First-principles data

r2SCAN+U and HSE06 predicts that orthorhombic GdMn₂O₅ has an electronic permittivity of 5.34, an ionic permittivity of 8.44, a refractive index of 2.31, a birefringence of 0.300, a reflectance below the gap of 0.157 and an electronic polarisability of 12.7 Å³ per formula unit.

r2SCAN gives Ca2GeB2O7 (space group P-421m) an electronic permittivity of 3.12, an ionic permittivity of 6.62, a refractive index of 1.77, a birefringence of 0.031, a reflectance below the gap of 0.077 and an electronic polarisability of 12.5 Å³ per formula unit.

r2SCAN predicts that trigonal Cd₇MgO₈ (space group P3m1) has an electronic permittivity of 5.64, an ionic permittivity of 4.86, a refractive index of 2.38, a birefringence of 0.060, a reflectance below the gap of 0.166 and an electronic polarisability of 36.3 Å³ per formula unit.

In the lab, O5V2 (Pmmn) shows an electronic permittivity of 4 and a refractive index of 2.42. HSE06 gives monoclinic O₅V₂ (space group P2₁/c) an electronic permittivity of 4.02, a refractive index of 2.00, a birefringence of 0.258, a reflectance below the gap of 0.112 and an electronic polarisability of 11.7 Å³ per formula unit.